trigonal platinum diselenide (0001) on rhombohedral lithium cobalt oxide (0001); r2SCAN+rVV10 with HSE06 band edges (remark: this method failed a lab check: a barrier's change between two metals on one substrate); Schottky barrier to the conduction band: 2.51 eV; Schottky barrier to the valence band: 1.75 eV
NaCl-type potassium iodide (100)/orthorhombic La3TaO7(100) heterojunction; r2SCAN+rVV10 with HSE06 band edges; valence band step from La3TaO7 to KI: 0.100 eV; conduction band step from La3TaO7 to KI: -0.116 eV
I-42m Cu2CdSnTe4(001) on Fd-3m Ge(100); r2SCAN+rVV10 with HSE06 band edges; valence band step from Ge to Cu2CdSnTe4: -0.278 eV; conduction band step from Ge to Cu2CdSnTe4: -0.437 eV
1L-SrFI/1L-molybdenum ditelluride; HSE06 with r2SCAN's spin-orbit shift; calculated band gap of MoTe2: 1.37 eV; calculated band gap of SrFI: 5.42 eV